Computed values

According to r²SCAN+rVV10, C11H8Fe2O7Te2 in P-1 has a ⟨V_Bader⟩(Fe) of 10.4 Å3, a ⟨V_Bader⟩(H) of 6.3 Å3, a ⟨V_Bader⟩(C) of 9.4 Å3, a ⟨V_Bader⟩(O) of 19.0 Å3 and a ⟨V_Bader⟩(Te) of 33.9 Å3.